1. cubic InPdCa2 [Fm-3m], wavelength: 633, thickness: 10: PBE, from the optical spectrum plasma frequency ωp of the free electrons 5.91 eV
2. tetragonal InBaLiAs2 [I-4m2]: DD-RSH-CAM with spin-orbit coupling calculated bandgap 0.88 eV